{"compound": "an O vacancy with added S near the interface of amorphous Al2O3 on amorphous InGaZnO4", "system": "0.7 Å into the amorphous InGaZnO4 from interface 2", "method": "HSE", "remark": "one site in one model", "net magnetic moment (spin only) in charge state +4 [Bohr magnetons]": 0.00, "shortest interatomic distance from the S atom to a bonded neighbour, O, charge state +4 [Å]": 1.521, "intrinsic atomic orbital (IAO) partial charge of S in charge state +4 [e]": 1.14}